{"compound": "La3YAl4O12", "space_group": "Im-3m", "system": "at 6 GPa", "method": "PET-OMat-S (machine-learned potential)", "minimum optical phonon frequency ω_min at the Γ point (imaginary modes negative) [cm^-1]": -125.5}
{"compound": "MnFePtPd", "space_group": "Pmmm", "method": "DFT-r2SCAN", "total magnetic moment per atom [μB/atom]": 0.0}
{"compound": "PdAg2Cu3Sn2", "space_group": "Pm", "method": "PET-OMAD-S (machine-learned potential)", "heat of formation [eV atom⁻¹]": -0.1}
{"compound": "W2MoTe2SSe3", "system": "sheet", "method": "PW91", "hole conductivity effective mass (directional harmonic mean) [m₀]": 0.554}